DFT results

DD-PBE0 on HSE06 geometries gives the Zn(Ge) defect in rutile germanium dioxide in P42/mnm (charge +1, spin 3/2, about C2h symmetry, nucleus: Ge with 6 O at 1.82 to 1.93 Å, 1.93 Å from the atom with the most spin, mean of 2 alike) a nuclear quadrupole coupling constant CQ of ⁷³Ge of 19.6 MHz and a net unpaired spin inside the atomic Voronoi polyhedron of -0.009 electrons.